DFT results

| compound | theory | high-frequency relative permittivity |
|---|---|---|
| 8H hexagonal perovskite LiBa4Ta3O12 | DFT-LDA | 4.81 |